First-principles data

1. ilmenite-type calcium stannate, biaxially strained by -4.5% in the (0001) plane, cell otherwise fixed: HSE average electron effective mass 0.40 m_e